Calculated properties

- trigonal lithium gallium sulfide LiGaS2 [P3m1]: PET-MAD-S 1.6 (machine-learned potential) (remark: without LO-TO splitting) highest optical phonon frequency at Γ 458 1/cm
- berthierite (FeS4Sb2), -2.4% uniaxial strain along [100]: PBE0 (remark: doubtful) computed min. direct gap 2.650 eV